Computed values

- YScCu6 (P4/mmm): DFT (PBEsol) electronic density of states near the Fermi level (within about 0.2 eV) 0.581 states/eV per atom